Calculated properties

At the HSE06 level, an Y–Al defect pair (Y_Hf–Al_Hf) in HZO [Pc, no. 7] (polar orthorhombic phase, Hf and Zr in alternate (001) planes, charge -1, spin 1/2, about C1 symmetry, nucleus: O with 1 Al at 1.90 Å, 1 Zr at 2.33 Å and 1 Y at 2.56 Å, with the most spin) (remark: this charge is never the stable one) shows an isotropic ¹⁷O hyperfine constant A_iso of -50.7 MHz, an anisotropic ¹⁷O hyperfine coupling constant b (A∥ = a + 2b) of -110 MHz, a nuclear quadrupole coupling constant of ¹⁷O of -11.8 MHz, a quadrupolar asymmetry parameter ηQ of 0.45, a Voronoi spin population of the atom of 0.721 electrons and an atomic s spin population ρs (PAW sphere) of 0.012 electrons.
At the ωB97X-D3(BJ) level, the pre-reaction complex of the gas-phase protolysis VCl4 + (CH3)3CNH2 → V((CH3)3CNH)Cl3 + HCl (multiplicity: doublet) shows a r_H–Cl (bond formed during the reaction) of 2.62 Å and a Mayer bond order for the hydrogen–chlorine bond established in the course of the reaction of 0.02.
According to r2SCAN+rVV10//rev-vdW-DF2, the NbSi2(10-12) surface reaction SiHCl3* → SiCl3* + H* (Si-terminated slab, 13.7 at./nm² of preadsorbed Si) (simulation cell of 1.53 nm² in the surface plane) (remark: the same calculation in rev-vdW-DF2 missed its lab check on clean surfaces' barriers; the layer has a lower arrangement that the search missed; the surface itself rearranges; the clean surface's value is doubtful) has a ΔEa,app (covered − clean), with gas-phase reference states of 0.48 eV.
According to r²SCAN, an O vacancy with added 2 H near the interface of Si4O5N2 on Si(001) (4.7 Å into the amorphous Si4O5N2 from interface 1) (remark: one site in one model; its depth differs with its charge; this method missed its lab check) has a length of the Si-H bond, charge 0 of 1.467 Å, a silicon–hydrogen harmonic stretching wavenumber, charge state 0 of 2306 cm⁻¹, a Si-H stretch wavenumber with anharmonic correction, charge 0 of 2243 cm⁻¹, a harmonic Si-D bond-stretching wavenumber, charge state q = 0 of 1659 cm⁻¹ and an anharmonic Si-deuterium stretching vibrational frequency in the 0 charge state of 1626 cm⁻¹.
At the ωB97M-V//r2SCAN+rVV10 level, the ligand transfer F* + AlCl2(CH3) → Cl* + AlFCl(CH3), which hands Cl to a top Sc atom (originally bonded to 5 F) on ScF3(100) at its fivefold site (lateral cell area of 1.62 nm²) (remark: not checked against measurements) shows a binding energy of the reactant on the surface before reaction (negative if bound) of -3.03 eV and an overall reaction energy, separated reactants to separated products of -0.25 eV.
At the HSE06-D3(BJ) on r2SCAN+rVV10 geometries level, parallel-stacked CdI2-type ZnBr2-on-HfSe2 bilayer, AbC BcA (sites labeled bottom to top, uppercase for anions and lowercase for cations, strained to the same lattice parameter) (remark: not checked against measurements; sensitive to the layer spacing, which this method didn't relax) shows a stacking energy relative to AbC AbC of 13.63 meV per unit cell.
At the r2SCAN on r2SCAN+rVV10 geometries level, a C atom (bonded to H and 2 C; one of 2 alike) of intact adsorbed thiophene on bare Ge(100), with buckled dimers (p(2×2)) (coverage 0.78 per nm²) shows an initial-state Bader charge of C (no core hole) of -0.05 e.
According to r2SCAN on rescaled RPBE geometries, He trapped at a vacancy in cobalt [P63/mmc, no. 194] (ferromagnetic, equilibrium vacancy concentration, 1 bar He, no compound formation) (remark: not checked against measurements; this functional tends to overestimate metals' moments) has a base-10 logarithm of the solid solubility of helium at 100 °C in atoms per matrix atom of -61.8, a base-10 logarithm of the solid solubility of helium at 400 °C in atoms per matrix atom of -36.9 and a base-10 logarithm of the solid solubility of helium at 800 °C in atoms per matrix atom of -25.3.
At the RPBE//r2SCAN+rVV10 level, the etch step (*N)SiF3 + HF(g) + NH3(g) → *NH + NH3(g) + SiF4(g) (HF breaking the last Si-N back bond, with NH3 as the proton's relay; once the site has reacted with 2 HF) on NH2/NH-terminated a-Si3N4 (4.3 NH2 nm⁻², 4.3 NH nm⁻²) (at the silicon atom originally bound to fluorine at 1.58, 1.58 and 1.58 Å and to nitrogen at 1.67 Å, with the 1.67 Å bond being cleaved, 1.16 nm² slab model) (remark: not checked against measurements; its edge-sharing tetrahedra may be unusually reactive; one patch of a glass that a learned potential made; one site of one small amorphous model; the surface is metastable, as it has a lower form) shows an overall reaction energy (isolated reactants to isolated products) of -0.52 eV, a ΔE (separated reactants → adsorbed products) of -0.29 eV and a desorption energy E_des of both gas-phase products of -0.23 eV.
According to transition-state theory on HSE06-D3(BJ)//r2SCAN+rVV10, the reaction O-GaEt2* + O3 → O-GaEt(CH2CH2-OOOH)* (oxidant's insertion; following O-H* + GaEt3 → O-GaEt2* + C2H6; the grafted Ga is bonded to one O and one OH of the surface) on (010)-oriented β-Ga2O3 with a hydroxylated surface, 5.8 terminal and 5.8 bridge-bonded OH per nm² (1.37 nm² slab cell) (remark: not checked against measurements; a higher saddle may lie on the way; a lower path may exist; one determinant describes ozone poorly) has a log10 of the rate in s⁻¹ per unoccupied site for gas-phase reactant at 1 Torr crossing the barrier at 300 °C of -0.2 and a log10 of the rate in s⁻¹ per unoccupied site for gas-phase reactant at 1 Torr crossing the barrier at 400 °C of 0.1.
According to r2SCAN+rVV10, the band of the Si-C stretch of CH bonded to C and Si (mixed with the motion of the slab's own bonds; 2 modes per cell) at the reacting site after the step C2H2(g) → C2H2* (at the two atoms of one dimer (bare Si and bare Si)) on Si(001)-2×1 with adsorbed H on all spectator sites (lateral cell size 2.4 nm²) (remark: not checked against measurements; the product may have lower forms) has an IR band intensity per simulation cell (electric field along the surface normal) of 5.7 km/mol.
According to r2SCAN+rVV10, a Si atom (in Cl5Si2; bonded to 3 Cl and Si) of the adsorbed product of the step N-H* + Si2Cl6 → N-Si(SiCl3)Cl2* + HCl (SiCl3 = trichlorosilyl) on low-cristobalite SiO2(101) covered with NH2 at an areal density of 4.9 nm⁻² (areal coverage of 0.61 per square nanometer) (remark: one of several forms of this termination; the surface is metastable, as it has a lower form; the product may have lower forms) has a minimum Si–Cl bond length of 2.04 Å, a Si-Cl bond length (max) of 2.05 Å, a silicon–silicon bond length of 2.35 Å and a z − z(top heavy atom of the adsorbate-free surface) of 2.1 Å.